Calculated properties

Formula & Space group & System & Theory & Remark & Result & experiment \\
\hline
orthorhombic Ir₃Mg & Cmmm, #65 & - & PBEsol & - & average volume per atom 14.3 Å^3/atom & - \\
chalcopyrite silver aluminium telluride & - & (110) biaxial strain, ε = +0.8% & AM05 & - & calculated direct gap E_g,dir 1.094 eV & unstrained AgAlTe2 (I-42d): band gap 2.27 eV \\
BaCa2S3 & P-3m1 & - & PBEsol & - & frequency of the lowest Γ-point optical mode (negative values denote imaginary frequencies) 86.93 cm-1; mean high-frequency relative permittivity 5.284; mean long-wavelength refractive index 2.299; birefringence n_∥ − n_⊥ relative to the optic axis 0.024 & - \\
tetragonal FeCo & - & - & HISS & - & total magnetic moment per atom 2.50 μB per atom & FeCo (phase not stated): saturation moment per atom 2.4 μB (293 K) \\
tetragonal Ni₄Se₃O & I4̄2m, #121 & - & AM05 & - & average volume per atom 15.0 Å^3/atom & - \\
tetragonal CuGeP₂ & I4̄2d, #122 & - & HSE06 & without LO-TO splitting & highest optical phonon frequency at Γ 369 cm-1 & - \\
hexagonal WTiS₂Se₂ & P6̄m2, #187 & - & GFN1-xTB (tight binding) & - & Hill-averaged shear modulus G_H 19.81 GPa; E_VRH 52.80 GPa; elastic stiffness constant C11 130.3 GPa; elastic stiffness constant C12 39.23 GPa; elastic stiffness constant C13 21.68 GPa; elastic stiffness constant C33 72.44 GPa & - \\
VCrNi8 & P4/m & - & LDA & - & average volume per atom 10.2 Å^3/atom & - \\
tetragonal BaAgAu₂Ga & I4̄m2, #119 & - & HSE06 & - & near-Fermi-level density of states (DOS, window half-width ≈ 0.2 eV) 0.357 states/eV per atom & - \\
trigonal Sn₇Ge₄Si & P3m1, #156 & (0001) biaxial strain, ε = +1.6% & r2SCAN & - & lattice parameter a 4.443 angstrom; lattice parameter c 21.35 angstrom; calculated density 5.230 g/cc; avg. NN distance r_NN 2.670 angstrom; minimum first-shell coordination distance d_min of Sn 2.616 angstrom; longest Sn bond length in the first coordination shell 2.818 angstrom & - \\
CrAs2 & C2/m & +4.5% uniaxial strain along [001] & PET-OMat-S (machine-learned potential) & - & average volume per atom 15.8 Å^3/atom & - \\
trigonal LiFeO₆Cl & P312, #149 & - & PBE0 & - & total magnetic moment per atom 0.22 μB per atom & - \\